First-principles data

## reaction Rh(cyclo[CH2CH2CHCHCH2CHCHCH])(Cp)* → Rh(Cp)* + cyclo[CH2CH2CHCHCH2CHCHCH]* on Rh(111)
rev-vdW-DF2 results
remark: close to its periodic image, so may depend on the cell's size; DFT didn't follow the whole path; the saddle is mainly another motion than the bond's breaking
Rh-C distance in the transition state (breaking bond): 3.06 Å
magnitude of the transition state's imaginary frequency (rigid slab): 48 cm-1
net Bader charge on the adsorbate in the transition state: -0.35 e
zero-point correction to the forward barrier: -0.03 eV